Computed values

Crystal & Space group & Case & Functional & Remark & Result \\
\hline
cubic MoC & Fm-3m & - & DFT-PBEsol & - & atomic volume 10.2 A^3/atom \\
CdHgS2 & P3m1 & +1.5% biaxial strain in the (0001) plane, other dimensions held & DFT-PBEsol & doubtful: the gap is so narrow that the bands may be crossed or inverted & theoretical band-gap energy 0.12 eV \\